Simulation summary

Q: What does LDA give for hexagonal MnSe2 (P6_3/mmc, no. 194) (remark: not the ground state)?
A: The magnetic moment is 0.76 μB per atom.
In experiments on MnSe2 (P-3m1), the saturation moment per atom is 1.3 μB (monolayer, film, approximate, MBE-grown on GaSe-seeded GaAs).

Task: estimate the PBEsol+SOC result for tetragonal HSTb (P4/nmm, no. 129).
Answer: magnetic moment 1.98 μB per atom

Q: What does HSE06+D3(BJ) give for trigonal ReS3TeV (P3m1, no. 156) (same cell size and shape as MoReS3Te)?
A: The magnetic moment is 0.05 μB per atom.

Q: What does optB86b-vdW give for tetragonal HfIn6Sc4Ti (I4/mmm, no. 139) (+2.25% (001) biaxial strain)?
A: The magnetic moment is 0.00 μB per atom.

Q: What does r2SCAN+rVV10 give for L12 FePd3 (at 2.5 gigapascals)?
A: The magnetic moment is 1.10 μB per atom.
In experiments on FePd3 (Cu3Au type, Pm-3m) at ambient pressure, the saturation moment per atom is 1.09 μB (0 K, ordered state).

Q: What does HLE17 give for Cs2MoF5 (P4/mmm) (-0.75% biaxial strain in the (001) plane) (remark: not the ground state)?
A: The magnetic moment is 0.38 μB per atom.

Task: estimate the PBEsol result for Sr2FeCuO6 (R-3).
Answer: magnetic moment 0.34 μB per atom

Task: estimate the r2SCAN result for tetragonal Co2Mo5W (P-4m2, no. 115).
Answer: magnetic moment 0.55 μB per atom

Task: estimate the PBEsol+SOC result for tetragonal AgFeO4 (I-4, no. 82).
Answer: magnetic moment 0.16 μB per atom

Task: estimate the LDA result for tetragonal Mn2NbSc (P4/mmm, no. 123).
Answer: magnetic moment 0.46 μB per atom

Q: What does LDA give for tetragonal Ga2MnSe4 (I-42m, no. 121)?
A: The magnetic moment is 0.00 μB per atom.

Task: estimate the PBEsol+SOC result for HfFe2Pd9 (P-3m1) (remark: not the ground state).
Answer: magnetic moment 0.71 μB per atom